Ni2Ti6N (100) surface (No. 12), thickness t = 20.1 Å / hybrid DFT (HSE06) (remark: doubtful: the k-mesh, or the interpolation on it, may be too coarse) / density of states within about 0.2 eV of the Fermi level 0.539 states/eV per atom
CaPtP (P63/mmc), (11-20) surface, 8.0 Å film / mBEEF / density of states within about 0.2 eV of the Fermi level 0.644 states/eV per atom
Al3PtTa2 (10-10) surface (No. 194), thickness t = 13.4 Å / DFT (PBEsol) / density of states within about 0.2 eV of the Fermi level 0.512 states/eV per atom
CoZrHfSi2 (No. 119) / hybrid DFT (HSE06) / density of states within about 0.2 eV of the Fermi level 0.433 states/eV per atom / spin polarisation near the Fermi level 39.72 % / largest spin moment on one atom 1.822 μB
IrTaTi2 (110) surface (No. 123), thickness t = 4.4 Å / DFT (LDA) / density of states within about 0.2 eV of the Fermi level 1.134 states/eV per atom
AgPdLaMg (No. 160) / DFT (PBEsol) / density of states within about 0.2 eV of the Fermi level 0.540 states/eV per atom / mean Fermi velocity 5.255 10⁵ m/s / shear modulus (Hill average) 27.45 GPa / Young's modulus (Hill average) 72.40 GPa / elastic constant C11 111.7 GPa / elastic constant C12 54.50 GPa
SnRh5 (No. 65) / DFT (PBEsol) / density of states within about 0.2 eV of the Fermi level 1.207 states/eV per atom / shear modulus (Hill average) 108.5 GPa / Young's modulus (Hill average) 284.2 GPa / Poisson's ratio (Hill average) 0.310 / longitudinal speed of sound in a polycrystal 5.696 km/s / transverse speed of sound in a polycrystal 2.987 km/s
MnAu2Ag6 (C2/m), (001) surface, 12.1 Å film / EV93 / density of states within about 0.2 eV of the Fermi level 0.359 states/eV per atom / largest spin moment on one atom 4.070 μB
NiAu4Ag (P4/mmm) / DFT (r2SCAN) / density of states within about 0.2 eV of the Fermi level 0.448 states/eV per atom
Sc3Sb2Te, (010) film, about 12 Å thick ({110} on the underlying cubic axes) / optB88-vdW / density of states within about 0.2 eV of the Fermi level 0.676 states/eV per atom
Ti4C2SSe (11-20) surface (No. 187), thickness t = 8.0 Å / DFT (LDA) / density of states within about 0.2 eV of the Fermi level 0.577 states/eV per atom
Mn3C2 (No. 167) / DFT (LDA) / density of states within about 0.2 eV of the Fermi level 0.740 states/eV per atom / spin polarisation near the Fermi level -6.12 % / largest spin moment on one atom 1.776 μB
In2NiCa (001) surface (No. 63), thickness t = 11.3 Å / DFT (PBEsol) / density of states within about 0.2 eV of the Fermi level 0.659 states/eV per atom
Al3MnY3Ge2 (10-10) surface (No. 189), thickness t = 17.9 Å / optB88-vdW (remark: not the ground state) / density of states within about 0.2 eV of the Fermi level 0.610 states/eV per atom / spin polarisation near the Fermi level -50.77 % / largest spin moment on one atom 2.455 μB
W6V5Ta (001) surface (No. 71), thickness t = 19.6 Å / r2SCAN+SOC / density of states within about 0.2 eV of the Fermi level 0.849 states/eV per atom
Rh3Ru (10-10) surface (No. 194), thickness t = 9.3 Å / DFT (LDA) (remark: doubtful) / density of states within about 0.2 eV of the Fermi level 1.740 states/eV per atom
InAg2Y3 (110) surface (No. 123), thickness t = 10.2 Å / r2SCAN+SOC / density of states within about 0.2 eV of the Fermi level 0.796 states/eV per atom
SnRu2Mg2 (No. 127) / rev-vdW-DF2 / density of states within about 0.2 eV of the Fermi level 0.897 states/eV per atom
Zn6Zr2Sc (10-10) surface (No. 191), thickness t = 12.8 Å / DFT (LDA) / density of states within about 0.2 eV of the Fermi level 1.016 states/eV per atom
AlGa3Ba (100) surface (No. 107), thickness t = 6.8 Å / WC / density of states within about 0.2 eV of the Fermi level 0.567 states/eV per atom
Al3Mn2Si2 (010) surface (No. 8), thickness t = 7.5 Å / DFT (PBEsol) / density of states within about 0.2 eV of the Fermi level 0.412 states/eV per atom / spin polarisation near the Fermi level -44.72 % / largest spin moment on one atom 2.315 μB
Al4CoRh2Ir (10-10) surface (No. 166), thickness t = 3.6 Å / r2SCAN+rVV10 / density of states within about 0.2 eV of the Fermi level 0.415 states/eV per atom / spin polarisation near the Fermi level -19.97 % / largest spin moment on one atom 1.867 μB
Hf4AuGaN2 (P-6m2), (11-20) surface, 8.0 Å film / DFT (r2SCAN) (remark: doubtful: the k-mesh, or the interpolation on it, may be too coarse) / density of states within about 0.2 eV of the Fermi level 0.555 states/eV per atom
Mn3Co (Fm-3m), (110) surface, 7.9 Å film / DFT (PBEsol) (remark: doubtful) / density of states within about 0.2 eV of the Fermi level 0.904 states/eV per atom / spin polarisation near the Fermi level 16.90 % / largest spin moment on one atom 3.124 μB